HSE06 + spin-orbit coupling run on PbSnTe2 (R-3m), holes finished: peak relaxation-time-normalized power factor at 300 K = 48 ×10¹⁰ W/(m K² s), peak relaxation-time-normalized power factor at 600 K = 110 ×10¹⁰ W/(m K² s), peak relaxation-time-normalized power factor at 900 K = 170 ×10¹⁰ W/(m K² s)
HSE06 + spin-orbit coupling run on VHgO3 (P-1), hole transport finished: peak relaxation-time-normalized power factor at 300 K = 12 ×10¹⁰ W/(m K² s), peak relaxation-time-normalized power factor at 600 K = 21 ×10¹⁰ W/(m K² s), peak relaxation-time-normalized power factor at 900 K = 28 ×10¹⁰ W/(m K² s)
r²SCAN + spin-orbit coupling run on SnP2S6 (R3), conduction electrons finished: peak relaxation-time-normalized power factor at 300 K = 14 ×10¹⁰ W/(m K² s), peak relaxation-time-normalized power factor at 600 K = 24 ×10¹⁰ W/(m K² s), peak relaxation-time-normalized power factor at 900 K = 26 ×10¹⁰ W/(m K² s)
r²SCAN + spin-orbit coupling run on NH4LiBeF4 (Pna21), hole transport (remark: The holes are so heavy that they may hop rather than move in bands, which the calculation assumes) finished: peak relaxation-time-normalized power factor at 300 K = 5.4 ×10¹⁰ W/(m K² s), peak relaxation-time-normalized power factor at 600 K = 5.1 ×10¹⁰ W/(m K² s), peak relaxation-time-normalized power factor at 900 K = 4.2 ×10¹⁰ W/(m K² s)
r²SCAN + spin-orbit coupling run on In3SbS6 (P21/m), hole transport finished: peak relaxation-time-normalized power factor at 300 K = 7.6 ×10¹⁰ W/(m K² s), peak relaxation-time-normalized power factor at 600 K = 15 ×10¹⁰ W/(m K² s), peak relaxation-time-normalized power factor at 900 K = 20 ×10¹⁰ W/(m K² s)
HSE06 + spin-orbit coupling run on Cd2Si2AsP3 (C2), hole transport finished: maximum S²σ/τ at 300 K for abs(S) ≥ 100 μV/K = 17 ×10¹⁰ W/(m K² s)
HSE06 + spin-orbit coupling run on Li2CdSiS4 (Pmn21), electrons finished: peak relaxation-time-normalized power factor at 300 K = 3.4 ×10¹⁰ W/(m K² s), peak relaxation-time-normalized power factor at 600 K = 15 ×10¹⁰ W/(m K² s), peak relaxation-time-normalized power factor at 900 K = 30 ×10¹⁰ W/(m K² s)
HSE06 + spin-orbit coupling run on GaAlSb2 (R3m), electrons finished: peak relaxation-time-normalized power factor at 300 K = 8.1 ×10¹⁰ W/(m K² s), peak relaxation-time-normalized power factor at 600 K = 31 ×10¹⁰ W/(m K² s), peak relaxation-time-normalized power factor at 900 K = 65 ×10¹⁰ W/(m K² s)
r²SCAN + spin-orbit coupling run on BaZn(CO3)F2 (P63/m), electrons finished: peak relaxation-time-normalized power factor at 300 K = 3.0 ×10¹⁰ W/(m K² s), peak relaxation-time-normalized power factor at 600 K = 9.0 ×10¹⁰ W/(m K² s), peak relaxation-time-normalized power factor at 900 K = 17 ×10¹⁰ W/(m K² s)
HSE06 + spin-orbit coupling run on ScZnF5 (C2/c), conduction electrons finished: maximum S²σ/τ at 300 K for abs(S) ≥ 100 μV/K = 3.4 ×10¹⁰ W/(m K² s)
HSE06 + spin-orbit coupling run on chalcopyrite zinc germanium diarsenide, conduction electrons finished: maximum S²σ/τ at 300 K for abs(S) ≥ 100 μV/K = 7.3 ×10¹⁰ W/(m K² s), maximum S²σ/τ at 600 K for abs(S) ≥ 100 μV/K = 39 ×10¹⁰ W/(m K² s)
r²SCAN + spin-orbit coupling run on thallium tetrafluoroaluminate (TlAlF4) (I4/mcm), conduction electrons finished: peak relaxation-time-normalized power factor at 300 K = 13 ×10¹⁰ W/(m K² s), peak relaxation-time-normalized power factor at 600 K = 40 ×10¹⁰ W/(m K² s), peak relaxation-time-normalized power factor at 900 K = 67 ×10¹⁰ W/(m K² s)
r²SCAN + spin-orbit coupling run on CdMgSe2 (Cm), hole transport finished: peak relaxation-time-normalized power factor at 300 K = 7.1 ×10¹⁰ W/(m K² s), peak relaxation-time-normalized power factor at 600 K = 19 ×10¹⁰ W/(m K² s), peak relaxation-time-normalized power factor at 900 K = 33 ×10¹⁰ W/(m K² s)
r²SCAN + spin-orbit coupling run on vacancy-ordered double perovskite cesium hexaiodoplatinate(IV), hole transport (remark: The undoped crystal's own electrons and holes change the coefficient by 10 μV/K or more up to 10¹⁹ per cm³ at 600 K and up to 10²⁰ at 900 K, and the second set's often at heavier doping and lower temperature too. Those values, of which some even have their sign reversed, hang on the gap, and on giving electrons and holes the same relaxation time. r2SCAN usually makes a gap too narrow. HSE06 gives these bands a gap of 1.04 eV) finished: maximum S²σ/τ at 300 K for abs(S) ≥ 100 μV/K = 11 ×10¹⁰ W/(m K² s)
HSE06 + spin-orbit coupling run on Cu2HgO4 (I41/a), holes finished: peak relaxation-time-normalized power factor at 300 K = 11 ×10¹⁰ W/(m K² s), peak relaxation-time-normalized power factor at 600 K = 18 ×10¹⁰ W/(m K² s), peak relaxation-time-normalized power factor at 900 K = 21 ×10¹⁰ W/(m K² s)
r²SCAN + spin-orbit coupling run on Sb2Te2S (R-3m), electrons (remark: The undoped crystal's own electrons and holes change the coefficient by 10 μV/K or more up to 10¹⁸ per cm³ at 300 K, up to 10¹⁹ at 600 K and up to 10¹⁹ at 900 K, and the second set's often at heavier doping and lower temperature too. Those values hang on the gap, and on giving electrons and holes the same relaxation time. r2SCAN usually makes a gap too narrow. HSE06 gives these bands a gap of 0.15 eV) finished: maximum S²σ/τ at 300 K for abs(S) ≥ 100 μV/K = 1.5 ×10¹⁰ W/(m K² s), maximum S²σ/τ at 600 K for abs(S) ≥ 100 μV/K = 11 ×10¹⁰ W/(m K² s)
HSE06 + spin-orbit coupling run on Ag2S (Cmcm), holes finished: peak relaxation-time-normalized power factor at 300 K = 31 ×10¹⁰ W/(m K² s), peak relaxation-time-normalized power factor at 600 K = 78 ×10¹⁰ W/(m K² s), peak relaxation-time-normalized power factor at 900 K = 110 ×10¹⁰ W/(m K² s)
HSE06 + spin-orbit coupling run on LiCsN2H4S2O6 (P-1), hole transport (remark: The holes are so heavy that they may hop rather than move in bands, which the calculation assumes) finished: peak relaxation-time-normalized power factor at 300 K = 5.0 ×10¹⁰ W/(m K² s), peak relaxation-time-normalized power factor at 600 K = 5.9 ×10¹⁰ W/(m K² s), peak relaxation-time-normalized power factor at 900 K = 5.8 ×10¹⁰ W/(m K² s)
r²SCAN + spin-orbit coupling run on AlGaAg2O4 (I-4), hole transport (remark: The undoped crystal's own electrons and holes change the coefficient by 10 μV/K or more up to 10¹⁸ per cm³ at 600 K and up to 10¹⁹ at 900 K, and the second set's often at heavier doping and lower temperature too. Those values, of which some even have their sign reversed, hang on the gap, and on giving electrons and holes the same relaxation time. r2SCAN usually makes a gap too narrow. HSE06 gives these bands a gap of 1.95 eV) finished: peak relaxation-time-normalized power factor at 300 K = 25 ×10¹⁰ W/(m K² s), peak relaxation-time-normalized power factor at 600 K = 30 ×10¹⁰ W/(m K² s), peak relaxation-time-normalized power factor at 900 K = 28 ×10¹⁰ W/(m K² s)
HSE06 + spin-orbit coupling run on trisilver phosphate (Ag3PO4) (I-42m), hole transport finished: peak relaxation-time-normalized power factor at 300 K = 19 ×10¹⁰ W/(m K² s), peak relaxation-time-normalized power factor at 600 K = 41 ×10¹⁰ W/(m K² s), peak relaxation-time-normalized power factor at 900 K = 52 ×10¹⁰ W/(m K² s)
r²SCAN + spin-orbit coupling run on AgYSeS (P21), hole transport finished: maximum S²σ/τ at 600 K for abs(S) ≥ 100 μV/K = 8.4 ×10¹⁰ W/(m K² s)
r²SCAN + spin-orbit coupling run on SrB2C2 (I4/mcm), electrons (remark: The undoped crystal's own electrons and holes change the coefficient by 10 μV/K or more up to 10¹⁸ per cm³ at 600 K and up to 10¹⁹ at 900 K, and the second set's often at heavier doping and lower temperature too. Those values, of which some even have their sign reversed, hang on the gap, and on giving electrons and holes the same relaxation time. r2SCAN usually makes a gap too narrow. HSE06 gives these bands a gap of 0.85 eV) finished: peak relaxation-time-normalized power factor at 300 K = 6.8 ×10¹⁰ W/(m K² s), peak relaxation-time-normalized power factor at 600 K = 26 ×10¹⁰ W/(m K² s), peak relaxation-time-normalized power factor at 900 K = 59 ×10¹⁰ W/(m K² s)
r²SCAN + spin-orbit coupling run on ThNI (P4/nmm), holes finished: peak relaxation-time-normalized power factor at 300 K = 16 ×10¹⁰ W/(m K² s), peak relaxation-time-normalized power factor at 600 K = 33 ×10¹⁰ W/(m K² s), peak relaxation-time-normalized power factor at 900 K = 48 ×10¹⁰ W/(m K² s)
HSE06 + spin-orbit coupling run on TiSnO4 (Cmmm), holes finished: peak relaxation-time-normalized power factor at 300 K = 5.2 ×10¹⁰ W/(m K² s), peak relaxation-time-normalized power factor at 600 K = 14 ×10¹⁰ W/(m K² s), peak relaxation-time-normalized power factor at 900 K = 27 ×10¹⁰ W/(m K² s)
HSE06 + spin-orbit coupling run on zincblende gallium monoarsenide (F-43m), hole transport finished: maximum S²σ/τ at 300 K for abs(S) ≥ 100 μV/K = 5.8 ×10¹⁰ W/(m K² s), maximum S²σ/τ at 600 K for abs(S) ≥ 100 μV/K = 25 ×10¹⁰ W/(m K² s)
HSE06 + spin-orbit coupling run on SnZnAg2TeS3 (Cm), hole transport finished: peak relaxation-time-normalized power factor at 300 K = 21 ×10¹⁰ W/(m K² s), peak relaxation-time-normalized power factor at 600 K = 41 ×10¹⁰ W/(m K² s), peak relaxation-time-normalized power factor at 900 K = 53 ×10¹⁰ W/(m K² s)
HSE06 + spin-orbit coupling run on strontium titanium trioxide (SrTiO3) (R-3c), hole transport finished: peak relaxation-time-normalized power factor at 300 K = 38 ×10¹⁰ W/(m K² s), peak relaxation-time-normalized power factor at 600 K = 72 ×10¹⁰ W/(m K² s), peak relaxation-time-normalized power factor at 900 K = 94 ×10¹⁰ W/(m K² s)
r²SCAN + spin-orbit coupling run on perovskite caesium cadmium fluoride, conduction electrons finished: peak relaxation-time-normalized power factor at 300 K = 2.7 ×10¹⁰ W/(m K² s), peak relaxation-time-normalized power factor at 600 K = 7.6 ×10¹⁰ W/(m K² s), peak relaxation-time-normalized power factor at 900 K = 14 ×10¹⁰ W/(m K² s)
HSE06 + spin-orbit coupling run on Mg3Hf2ZrN6 (C2/m), holes finished: peak relaxation-time-normalized power factor at 300 K = 16 ×10¹⁰ W/(m K² s), peak relaxation-time-normalized power factor at 600 K = 46 ×10¹⁰ W/(m K² s), peak relaxation-time-normalized power factor at 900 K = 78 ×10¹⁰ W/(m K² s)
r²SCAN + spin-orbit coupling run on Mg3PN (P4/mbm), conduction electrons finished: maximum S²σ/τ at 300 K for abs(S) ≥ 100 μV/K = 6.1 ×10¹⁰ W/(m K² s), maximum S²σ/τ at 600 K for abs(S) ≥ 100 μV/K = 23 ×10¹⁰ W/(m K² s), maximum S²σ/τ at 900 K for abs(S) ≥ 100 μV/K = 53 ×10¹⁰ W/(m K² s)
r²SCAN + spin-orbit coupling run on wurtzite boron monoarsenide, conduction electrons finished: maximum S²σ/τ at 300 K for abs(S) ≥ 100 μV/K = 20 ×10¹⁰ W/(m K² s)
HSE06 + spin-orbit coupling run on TaCu3Te2Se2 (Cmm2), hole transport finished: peak relaxation-time-normalized power factor at 300 K = 4.9 ×10¹⁰ W/(m K² s), peak relaxation-time-normalized power factor at 600 K = 18 ×10¹⁰ W/(m K² s), peak relaxation-time-normalized power factor at 900 K = 33 ×10¹⁰ W/(m K² s)